First-principles data

rearranged form of bare monoclinic HfO2(001), then modified (O replaced by 2 F: 11.4 per nm²), recoil ejection of HfF from the surface, kick along the outward normal to the group HfF as a whole with ligands that it shared with its neighbours, which has 2 Hf-O, 4 Hf-F and 1 F-Hf bonds to the surface and whose Hf lies 1.22 Å below the highest atom, 1.06 nm² cell at 0 K, one trajectory after a recoil of 20.23 eV, the departing fragment being the kicked atoms with any ligands that hung on them, less any that have broken away by r2SCAN molecular dynamics (remark: may be off, as the trajectory didn't conserve energy well) => retarding force on the leaving fragment at 349.18 fs 0.94 eV/Å, retarding force on the leaving fragment at 391.96 fs 1.77 eV/Å
initially clean Al(111) surface with Br at a coverage of 4.8 × 10¹⁴ cm⁻², recoil ejection of AlBr2 from the surface, kick along the outward normal to the group AlBr2 as a whole, which has 1 Al-Al and 1 Al-Br bonds to the surface and whose Al lies 0.98 Å below the highest atom, 0.83 nm² cell at 0 K, one trajectory after a recoil of 4.764 eV, the departing fragment being the kicked atoms with any ligands that hung on them, less any that have broken away by r2SCAN molecular dynamics => retarding force on the leaving fragment at 268.88 fs 1.58 eV/Å, retarding force on the leaving fragment at 413.02 fs 1.46 eV/Å